DFT results

cubic InZr3 (No. 221) was studied in r2SCAN+rVV10, where its magnetic moment equals 0.00 μB per atom.

Within hybrid DFT (HSE06), orthorhombic SnIn3CdP5 (No. 20) is found to have a theoretical least direct gap of 1.29 eV.

Within Boltzmann equation in r2SCAN, orthorhombic IrPS (No. 31) (temperature: 300) is found to have a mean lattice thermal conductivity in r2SCAN at 300 K of 52.9 W/(m K), a lattice thermal conductivity in its worst direction at 300 K by the Boltzmann equation in r2SCAN of 42.11 W/(m K), a ratio of the best direction's lattice thermal conductivity to the worst's at 300 K by the Boltzmann equation in r2SCAN of 1.69, a mean width of the phonons, as a share of their frequency, at 300 K by the Boltzmann equation in r2SCAN of 0.25 % and a share of the lattice thermal conductivity that is tunnelling between modes at 300 K by the Boltzmann equation in r2SCAN of 0.06 %.

Within DFT (r2SCAN), monoclinic BeLa2GeO6 (No. 5) is found to have a formation energy of -3.02 eV per atom.

Cd3Se2S (Cc) was studied in r2SCAN+rVV10, where its bulk modulus equals 57 GPa.

Within hybrid DFT (HSE06), γ-BiB3O6 (P21/c) is found to have a theoretical least direct gap of 5.11 eV.

Within DFT (r2SCAN), AlRhO3 (R3m) is found to have a theoretical least direct gap of 2.32 eV.

Within Boltzmann equation in the hybrid HSE06, with Ca's mass set to 88.9, tetragonal BeCaF4 (No. 88) (temperature: 100, mass of: Ca, mass: 88.9) is found to have a mean lattice thermal conductivity at 100 K by the Boltzmann equation in HSE06, with one element's mass changed of 10.97 W/(m K), a lattice thermal conductivity in its best direction at 100 K by the Boltzmann equation in HSE06, with one element's mass changed of 12.44 W/(m K), a lattice thermal conductivity in its worst direction at 100 K by the Boltzmann equation in HSE06, with one element's mass changed of 8.02 W/(m K), a ratio of the best direction's lattice thermal conductivity to the worst's at 100 K by the Boltzmann equation in HSE06, with one element's mass changed of 1.55, a mean lattice thermal conductivity with one isotope of each element at 100 K by the Boltzmann equation in HSE06, with one element's mass changed of 11.19 W/(m K) and a mean width of the phonons, as a share of their frequency, at 100 K by the Boltzmann equation in HSE06, with one element's mass changed of 0.61 %.

NbBO4 (I41/amd) (temperature: 300) was studied in Boltzmann equation in the hybrid HSE06, where its mean lattice thermal conductivity in HSE06 at 300 K equals 40.6 W/(m K), its lattice thermal conductivity in its worst direction at 300 K by the Boltzmann equation in HSE06 equals 36.06 W/(m K), its ratio of the best direction's lattice thermal conductivity to the worst's at 300 K by the Boltzmann equation in HSE06 equals 1.38, its mean width of the phonons, as a share of their frequency, at 300 K by the Boltzmann equation in HSE06 equals 0.62 % and its share of the lattice thermal conductivity that is tunnelling between modes at 300 K by the Boltzmann equation in HSE06 equals 1.27 %.

Within hybrid DFT (HSE06), rhombohedral SnCdSrGeO6 (No. 146) is found to have a formation energy of -1.83 eV per atom.

Within DFT (r2SCAN), rhombohedral SiP4 (No. 166) is found to have a magnetic moment of 0.00 μB per atom.

Cs(OF2)(PF6) (P-1) was studied in r2SCAN+rVV10, where its density equals 3.36 g/cm³, its energy above competing phases equals 32 meV/atom and its cohesive energy equals 3.54 eV/atom.

Within DFT (r2SCAN), tetragonal Mg4K2SiAs2 (No. 139) (temperature: 300) is found to have a lattice thermal conductivity along c at 300 K by the Boltzmann equation in r2SCAN of 1.53 W/(m K).

Within DFT (r2SCAN), a (101)-oriented tetragonal V3Zn2Ag2YO12 surface (No. 142) is found to have a surface energy of 0.84 J/m².

a (0001)-oriented rhombohedral RhKSe2 surface (No. 166) was studied in r2SCAN+rVV10, where its surface energy equals 0.65 J/m².

The (0001) surface of LiGaN (P-3m1) was studied in DFT (r2SCAN), where its surface energy equals 0.38 J/m².

Within DFT (r2SCAN), the (0001) surface of Co5Pt (R-3m) is found to have a work function of 5.03 eV.

triclinic ScCm7Mo6O30 (No. 1) was studied in r2SCAN+U, where its theoretical band gap equals 2.08 eV.

monoclinic Sc2Si4O11 (No. 15) was studied in hybrid DFT (HSE06), where its theoretical least direct gap equals 6.78 eV.

rhombohedral Be4Hf3C5 (No. 166) was studied in DFT (r2SCAN), where its shear modulus equals 203 GPa and its Young's modulus equals 470 GPa.

Within DFT (r2SCAN), a (10-10)-oriented hexagonal Mo2P surface (No. 189) is found to have a work function of 4.46 eV.

Within anisotropic Eliashberg theory in r2SCAN, hexagonal ScSe (No. 194) is found to have a superconducting temperature by anisotropic Eliashberg theory in r2SCAN, with any correction for spin-orbit coupling of 0.0 K.

monoclinic HfGeTe4 (No. 8) (temperature: 300) was studied in r2SCAN+rVV10, where its share of the heat-carrying phonons' scattering that is by four-phonon collisions at 300 K by the Boltzmann equation in r2SCAN equals 5.3 % and its free path beyond which half of the heat is carried at 300 K by the Boltzmann equation in r2SCAN equals 40.8 nm.

Within r2SCAN, from the optical spectrum, CaAuGa (Pnma) is found to have a plasma energy of the free electrons of 4.08 eV.

cubic ReV (No. 221) was studied in DFT (r2SCAN), where its density equals 14.28 g/cm³, its energy above competing phases equals -61 meV/atom, its cohesive energy equals 6.55 eV/atom and its states at Fermi level equals 0.43 per eV per atom.

Within DFT (r2SCAN), SrAl2O(BO3)2 (R-3c) (remark: without LO-TO splitting) is found to have a highest zone-center phonon of 1287 cm⁻¹.

Within DFT (r2SCAN), cubic CaTiO3 (Pm-3m) is found to have a bulk modulus of 195 GPa. Experimentally, CaTiO3 (perovskite, Pnma) has a bulk modulus of 177 GPa (isotropic aggregate).

tetragonal Sn2PtO6 (No. 136) (temperature: 300) was studied in Boltzmann equation in PET-MAD, on a structure that the potential relaxed and DFT didn't, where its share of the lattice thermal conductivity that is tunnelling between modes at 300 K by the Boltzmann equation in a learned potential equals 1.59 %, its share of the heat-carrying phonons' scattering that is by four-phonon collisions at 300 K by the Boltzmann equation in a learned potential equals 10.9 %, its free path beyond which half of the heat is carried at 300 K by the Boltzmann equation in a learned potential equals 62.6 nm, its lattice thermal conductivity along a at 300 K by the Boltzmann equation in a learned potential equals 22.34 W/(m K), its lattice thermal conductivity along b at 300 K by the Boltzmann equation in a learned potential equals 22.34 W/(m K) and its lattice thermal conductivity along c at 300 K by the Boltzmann equation in a learned potential equals 29.80 W/(m K).

tetragonal Sn2Pt2HfLu (No. 122) was studied in DFT (r2SCAN), where its density equals 12.23 g/cm³, its energy above competing phases equals 14 meV/atom, its cohesive energy equals 5.86 eV/atom and its states at Fermi level equals 0.63 per eV per atom.

Within DFT (r2SCAN), trigonal Si4B12O13 (No. 164) is found to have a volume of 12.0 Å³ per atom.

orthorhombic SiTe (No. 62) was studied in HSE06+D3, where its highest vibration at Γ, without the longitudinal shift, in HSE06 equals 292 cm⁻¹, its share of the strongest infrared line in the strength of all, in HSE06 equals 40 %, its strength of the strongest infrared line in HSE06 equals 322 km/mol per formula unit, its strength per volume of all the infrared lines in HSE06 equals 16.18 km/mol per Å³ and its frequency of the strongest infrared line in HSE06 equals 231 cm⁻¹.

Within DFT (r2SCAN), trigonal Ga14Au8K (No. 164) is found to have a volume of 20.4 Å³ per atom.